[SevenNet-l3i5 (machine-learned potential)] PbZnPF (space group P4/nmm): volume per atom = 18.2 Å³ per atom
[r2SCAN meta-GGA] Mg3Zn2O5 (space group I4/mmm), (110) surface, 8.6 Å film: calculated smallest direct gap = 2.976 eV
[PET-OMat-S (machine-learned potential)] GeC7 (space group P-43m), neutral C vacancy (next to 3 C and 1 Ge), 64-atom cell, Ge-rich: E_f = 0.33 eV
[PBE+D3(BJ)] magnesium zinc chloride (Mg₂ZnCl₆), nanosheet: EA = 3.03 eV
[DFT (PBEsol)] IrCoAl₂ intermetallic (space group P4/mmm, #123), (110) facet, thickness t = 8.3 Å: density of states N(E) averaged over approximately E_F ± 0.2 eV = 0.601 states/eV per atom, maximum site-projected spin moment = 0.000 μB
[RPBE] yttrium scandium indium nitride (YSc₃In₂N₆) (space group Pmm2, #25) (remark: doubtful: it includes the strain energy of another functional's geometry): ΔH_f = -1.11 eV per atom
[DFT (PBEsol)] Ti2NbN3 (space group I4/mmm), (001) surface, 12.8 Å film: density of states N(E) averaged over approximately E_F ± 0.2 eV = 0.492 states/eV per atom
[PBE+D3(BJ)] ordered W₀.₅Mo₀.₅Se₂ (space group Pmma, #51), nanosheet, 1L nanosheet: ⟨d_NN⟩ = 2.532 Å, thickness t measured between outermost atomic centres = 3.361 Å, lattice parameter along the a axis = 3.282 Å, lattice parameter b = 5.687 Å
[DFT (PBE)] lanthanum ruthenium arsenide (LaRu₂As₂) (space group I4/mmm, #139), (100) facet, thickness t = 8.4 Å: density of states N(E) averaged over approximately E_F ± 0.2 eV = 0.706 states/eV per atom
[DFT-LDA] yttrium dodecaboride (space group Fm3̄m, #225), (001) facet, thickness t = 7.5 Å: density of states N(E) averaged over approximately E_F ± 0.2 eV = 0.323 states/eV per atom
[DFT (PBEsol)] scandium indium gallium oxide (ScInGa₂O₆) (space group P3̄m1, #164), (101̄0) facet, thickness t = 11.5 Å: EA = 4.54 eV
[DFT (PBE)] CrMnTe2 (space group R3m): ΔH_f = 0.07 eV per atom
[SevenNet-0 (machine-learned potential)] lanthanum rhodium silicide (LaRhSi₃) (space group I4mm, #107): volume per atom = 18.2 Å³ per atom
[DFT (PBEsol)] Ti₃CN₂ (space group P3̄m1, #164): lattice parameter along the a axis = 2.995 Å, lattice constant c = 7.339 Å, density = 5.347 g/cm^3, ⟨d_NN⟩ = 2.109 Å, minimum distance between any two atoms = 2.103 Å
[r2SCAN meta-GGA] TaNbRu2 (space group P4/mmm), (110) surface, 8.7 Å film: work function φ = 4.69 eV
[DFT (PBEsol)] calcium manganese oxide (Ca₂Mn₃O₈) (space group C2/m, #12) (remark: not the ground state): ΔH_f = -2.27 eV per atom